Calculated properties

With r2SCAN with HSE06 band edges, we obtain for F on O's site in Al4SnO7 (space group Pmn21) (site 4b at 0.15 0.2 0.66) a (+1/0) defect level above the top of the valence band of 3.68 eV and a (+1/0) defect level below the bottom of the conduction band of 0.98 eV.
Calculations on a Ni-on-Pt substitution (NiPt) in tetragonal PtS (optimal growth conditions for forming the defect) with r2SCAN with HSE06 band edges (remark: further charges may be stable) yield a defect formation enthalpy with the Fermi energy at midgap of 0.16 eV.
With r2SCAN meta-GGA, we obtain for a CaTiO3(010) slab (space group Cmcm) (terminated by Ca2O2 over O, from the bulk band edges) an electron affinity χ of 1.71 eV.
Calculations on an O vacancy (VO) in KLi4NbO5 (space group P-1) (on the 2i (0.42, 0.71, 0.87) site) with HSE06 hybrid DFT yield a (+2/+1) defect level above the top of the valence band of 3.28 eV, a (+2/+1) defect level below the bottom of the conduction band of 2.31 eV, a (+1/0) defect level above the top of the valence band of 3.49 eV, a (+1/0) defect level below the bottom of the conduction band of 2.10 eV, a (0/-1) defect level above the top of the valence band of 4.85 eV and a (0/-1) defect level below the bottom of the conduction band of 0.75 eV.